Computed values

Q: What does ωB97X-D3(BJ) give for gaseous BH2OC(CF3)(CHC(CF3)(O))?
A: The dipole moment is 2.41 D.

Task: estimate the DFT-HSE06 result for a pair made of a S-on-O substitution and a Na-on-Zn substitution in zincite (ZnO) (charge 0, spin 1/2, about C3v symmetry, nucleus: Zn with 4 O at 1.94 to 2.01 Å, 5.04 Å from the atom with the most spin, mean of 3 alike) (remark: this charge is never the stable one; the isotropic part lacks core polarization).
Answer: isotropic ⁶⁷Zn hyperfine coupling a -2.63 MHz and axial ⁶⁷Zn hyperfine coupling b (A∥ = a + 2b) 0.38 MHz

Task: estimate the optB88-vdW//rev-vdW-DF2 result for N2O adsorbed on Ru(0001) precovered with 1.9 chd per nm² (1.59 nm² cell, chd: 1,3-cyclohexadiene) (remark: the same calculation in rev-vdW-DF2 missed its lab check on clean surfaces).
Answer: adsorption energy (negative if bound) -1.53 eV

Q: What does r2SCAN molecular dynamics give for the recoil ejection of SiBr from the surface of H-terminated Si(111) (initially one H per surface Si) with 0.9 H atoms per nm² replaced by Br (18.78 eV center-of-mass recoil of SiBr along the outward normal, with its Si atom 2.26 Å below the highest atom and 3 Si-Si bonds to the substrate, cell area 1.15 nm², T = 0 K, one trajectory)?
A: The largest displacement in the slab (as the SiBr comes clear) is 0.39 Å.

Task: estimate the DFT (LDA) result for lanthanum-doped ZrO2, antipolar orthorhombic phase (Pbca), 6.25% of cation sites doped, 1.56% of oxygen sites vacant as compensation (in-plane cell vectors of the polar phase's (111) plane scaled by -1% biaxial strain, own orientation of lowest energy, one special quasi-random Zr30La2O63 cell) (remark: not checked against measurements).
Answer: shortest edge of the pseudocubic cell 4.998 Å, middle edge of the pseudocubic cell 5.052 Å and longest edge of the pseudocubic cell 5.217 Å

Task: estimate the DFT-r2SCAN result for a pair made of a Fe-on-Ga substitution and a Ca-on-Ga substitution in wurtzite GaN (space group P6_3mc, #186) (most favourable atomic arrangement for each defect charge) (remark: not checked against measurements).
Answer: lowest principal value of the elastic dipole (positive if it expands the crystal) (charge 0) 9.1 eV, middle principal value of the elastic dipole (positive if it expands the crystal) (charge 0) 13.5 eV and highest principal value of the elastic dipole (positive if it expands the crystal) (charge 0) 14.7 eV

Q: What does LAK ΔSCF on r2SCAN geometries give for a metal with a share of the trapped electrons at an O vacancy (charge 0) in In-Ga-Zn oxide (amorphous, 5:1:3 metal atomic ratio) (remark: not checked against measurements; a learned potential made the glass; some sites may ionize in a larger cell; some sites aren't minima in HSE06)?
A: The core-level In 3d binding-energy shift (relative to its element's mean in the defect-free film, mean over the 9 sites where it's bonded to 5 O) is -0.37 eV, the core-level Zn 2p binding-energy shift (relative to its element's mean in the defect-free film, mean over 8 sites where that is Zn) is 0.06 eV, the core-level Zn 2p binding-energy shift (relative to its element's mean in the defect-free film, lowest of 8 sites where that is Zn) is -0.25 eV, the core-level Zn 2p binding-energy shift (relative to its element's mean in the defect-free film, highest of 8 sites where that is Zn) is 0.47 eV and the scatter (1σ) of the core-level Zn 2p binding-energy shift (over 8 sites where that is Zn) is 0.23 eV.

Q: What does HISS give for a Si dangling bond (backed by two Si and one O) with added Cl near the interface of SiO2 on Si0.75Ge0.25(001) strained to Si (Si0.75Ge0.25 side of interface 2, d = 0.8 Å) (remark: one site in one model; shallow levels aren't counted; a lower structure may be missing)?
A: The stable charge across the gap of Si0.75Ge0.25 is 0.00 e.

Q: What does LDA on r2SCAN+rVV10 geometries give for a shorted capacitor of polar (Pca21) HfO2 (001) between Mo(110) electrodes (8 cation planes thick, bcc Mo strained to fit the film, abrupt single-domain model, polarization counted from cubic fluorite, with 1/2 N added for each outermost cation at its top interface, polarized away from the top interface) (remark: not checked against measurements; includes any change in the interface's reconstruction)?
A: The energy change from the stoichiometric interface (relative to N2 at 0 K, uncorrected) is -2.30 eV per N added.

Task: estimate the ωB97M-V/SMD//B3LYP-D4 with 12 explicit outer waters result for aqueous [Ta(C7H4O3)(OH)3(H2O)] (octahedral, singlet, ligand bound by 1 carboxyl O and 1 phenolic O; ligand, in any protonation state: salicylate).
Answer: total intrinsic atomic orbital charge on the outer waters 0.24 e

Task: estimate the DFT-r2SCAN result for an O atom (neighbours Ga at 1.88 Å (which has 4 O), Zn at 1.97 Å (4 O), In at 2.22 Å (6 O), Ga at 2.26 Å (5 O); 3.1 Å from the defect) at an O vacancy holding two H (charge 0; as two H on metals; the missing O was bonded to 2 Ga and 2 Zn; nearest metals Zn at 1.9 Å, Ga at 2.0 Å, Ga at 2.1 Å, Zn at 2.4 Å and Zn at 3.4 Å) in In-Ga-Zn oxide (amorphous, 1:3:2 metal atomic ratio) (remark: not checked against measurements; a learned potential made the glass; with the core hole its sign may differ).
Answer: initial-state O 1s binding-energy shift (relative to its element's mean in the defect-free film) 0.20 eV and initial-state O 1s binding-energy shift (relative to the same atom without the defect) 0.32 eV

Task: estimate the RPBE//r2SCAN+rVV10 result for the reaction O-SiH(NMe2)2* + H2O → O-SiH(NMe2)(OH)* + HNMe2 (co-reactant's ligand exchange; following O-H* + SiH(NMe2)3 → O-SiH(NMe2)2* + HNMe2; the grafted Si is bonded to one O of the surface) on hydroxylated m-HfO2(-111) slab carrying 2.3 terminal OH and 2.3 bridging OH groups per square nanometre (1.31 nm² supercell) (remark: r2SCAN+rVV10 missed its lab check on barriers; a higher saddle may lie on the way; the barrier may be largely the molecule's release from another site; the by-product is still bonded).
Answer: reverse barrier (from the adsorbed products) 0.59 eV

Task: estimate the PBEsol ΔSCF on r2SCAN+rVV10 geometries result for a C atom (in C10H10O3Y; bonded to H, O and 2 C; one of 2 alike) of the adsorbed product of the step O-Y(C5H5)2* + O3 → O-Y(C5H5)(C5H5O3)* (earlier: YCp3 binds at O-H and loses Cp as CpH) on SiO2(101) (α-cristobalite, single SiOH: 4.9 nm⁻²) (coverage 0.61 × 10¹⁴ cm⁻²) (remark: its lab check passed, but had no case like this; the product may have lower forms).
Answer: core-level C 1s binding energy (from the vacuum level of the adsorbate-free surface, calibrated to one measured line) 291.70 eV

Task: estimate the DFT-r2SCAN result for a Zn atom (bonded to 5 O at 1.99 to 2.14 Å) in amorphous In-Ga-Zn oxide (In:Ga:Zn = 1:2:1) (defect-free, quenched sample 5) (remark: such values missed their lab check; a learned potential made the glass).
Answer: quadrupole coupling C_Q of ⁶⁷Zn 18.7 MHz and field-gradient asymmetry η 0.43

Q: What does LAK ΔSCF on r2SCAN geometries give for a hydroxyl's O at an O vacancy holding two H (charge +2) in amorphous In-Zn oxide (In:Zn = 5:1) (remark: a learned potential made the glass; some sites include a lasting rearrangement of the glass)?
A: The scatter (1σ) of the core-level O 1s binding-energy shift (over 7 sites) is 0.29 eV.

Task: estimate the DFT-PBEsol result for an isolated Pd adatom on Ti(0001) (remark: the program warned about an electronic state).
Answer: distance to the nearest Ti atom (at its lowest site) 2.48 Å, height above the clean surface's outermost atom (at its lowest site) 1.75 Å and magnitude of its Hirshfeld spin moment (at its lowest site) 0.01 μB

Q: What does optB88-vdW//rev-vdW-DF2 give for Al–acac bond scission in Al(acac)(CH3)2* yielding Al(CH3)2* + acac* on Mo(321) (acac: acetylacetonate) (remark: the same calculation in rev-vdW-DF2 missed its lab check; the top lies below the separated reactants or products)?
A: The activation barrier from the adsorbed reactant is 0.07 eV and the energy of the transition state relative to the gas-phase reactant is -3.39 eV.

Q: What does r2SCAN+rVV10 give for the etch step (*Ge)2(*GeH)Ge(OH) + HBr(g) → (*Ge)(*GeH)GeBr(OH) + *GeH (HBr breaking the Ge-Ge back bond) on Ge(100)-(2×1), with one OH and one H on each dimer, and every OH on the same side of the row (at the Ge that starts bonded to O at 1.80, Ge at 2.44, Ge at 2.45 and Ge at 2.52 Å, whose 2.44 Å bond breaks, 1.28 nm² cell) (remark: its k-points omit Γ, so the gap may be too wide)?
A: The calculated gap of the thin slab with its surface states (before the step) is 1.40 eV and the calculated gap of the thin slab with its surface states (after the step, with any gaseous product gone) is 1.42 eV.

Task: estimate the RPBE//rev-vdW-DF2 result for the elementary step Co(CH2CHCH2)(CO)3* → Co(CO)3* + CH2CHCH2* on CoSi(100) (Co/Si termination) precovered with 6.4 Cl per nm² (surface cell area 1.56 nm²) (remark: the surface itself rearranges; the layer rearranges into a higher form than its reference, and a lower one may exist; only an estimate, as no saddle converged; the reactant is unbound in this method, so this means little).
Answer: activation barrier from the adsorbed reactant 1.58 eV

Task: estimate the RPBE result for Co at the Σ19 (331)[1-10] symmetric tilt grain boundary in fcc Cu (0.9 solute atoms per nm²) (remark: the same calculation in r2SCAN missed its lab check; the solute's site lies off the boundary plane).
Answer: segregation energy from its most stable site in bulk Cu (negative if bound) (most stable site) 0.02 eV

Task: estimate the rev-vdW-DF2 result for the elementary step HCOOH* → CHOH* + O* on CH2CHCH2-covered Ir(211) with 1.8 preadsorbed CH2CHCH2 per nm² (surface cell area 1.09 nm²) (remark: this method missed its lab check on clean surfaces' barriers).
Answer: activation barrier from the adsorbed reactant 0.71 eV, reverse activation barrier from the separately adsorbed products 1.21 eV and energy of the transition state less that on the clean surface, both relative to the gas 0.09 eV

Q: What does harmonic transition-state theory on RPBE//rev-vdW-DF2 give for SiHCl3* → SiCl3* + H* on the Si-terminated tetragonal MoSi2(112) surface with 2.4 (CH3)3CN/nm² preadsorbed (surface cell area 1.65 nm²) (remark: the barrier may be too low, as DFT didn't follow the whole path; may be too fast, as any rise to the separated fragments isn't counted)?
A: The log10 of the reaction probability per collision from the gas (300 °C, if the layer doesn't block it) is -13.3.

Task: estimate the DFT-HSE06 result for Nb on Al's site in alpha-Al2O3 (space group R-3c) (charge -1, spin 3/2, about C3 symmetry, nucleus: Al with 6 O at 1.87 to 1.98 Å, 2.68 Å from the atom with the most spin) (remark: the isotropic part lacks core polarization).
Answer: isotropic ²⁷Al hyperfine coupling a -3.48 MHz and axial ²⁷Al hyperfine coupling b (A∥ = a + 2b) 1.03 MHz

Task: estimate the DFT-r2SCAN result for interstitially incorporated Mn in amorphous HfSiO4 (ensemble mean over amorphous models, lowest-energy site in each) (remark: not checked against measurements; a learned potential made the glass).
Answer: transition level above valence band (+3/+2) 0.66 eV and transition level above valence band (+2/0) 3.38 eV